Within r2SCAN, Pt8In2Si [No. 123] is found to have a V/N of 16.0 Å³ per atom.
Within r2SCAN, Cu4AsTe3 [Pmm2] is found to have a V/N of 22.2 Å³ per atom.
Within PBE, Cs2HfTe3 [No. 12] (non-spin-polarized) is found to have a V/N of 51.4 Å³ per atom.
Within r²SCAN+rVV10, MnCrSe2 [No. 26] is found to have a V/N of 23.9 Å³ per atom.